Calculated properties

We ran binary-encounter-Bethe (BEB) theory on Hartree-Fock orbitals with an ωB97M-V threshold on gaseous WCp2H (name: bis(cyclopentadienyl)hydridotungsten) (remark: not checked against measurements; Hartree-Fock's electronic state may differ from DFT's) and found that its electron-impact ionization rate coefficient (Maxwellian electrons, kT = 2 eV) is 2.1e-15 m³/s, its electron-impact ionization rate coefficient (Maxwellian electrons, kT = 3 eV) is 1.1e-14 m³/s, its electron-impact ionization rate coefficient (Maxwellian electrons, kT = 5 eV) is 5.2e-14 m³/s and its electron-impact ionization rate coefficient (Maxwellian electrons, kT = 10 eV) is 2.2e-13 m³/s.
We ran DFT-HSE06 on polar o-HfO2 with 9.38% of the cations replaced by Mg and 4.69% of the O sites left vacant as compensation (no applied stress, one SQS realization with cell contents Hf29Mg3O61) (remark: not checked against measurements) and found that its lattice constant a is 5.202 Å, its lattice constant b is 5.037 Å and its lattice constant c is 5.067 Å.